Calculated properties

[r2SCAN] Mn substituting for Al at the Σ5 (310)[001] symmetric tilt grain boundary in θ-CuAl2, 1.1 solute atoms/nm² (remark: not checked against measurements; may include another fault beside the boundary): segregation energy relative to the equivalent site in bulk CuAl2 (negative if bound), most stable site = -0.40 eV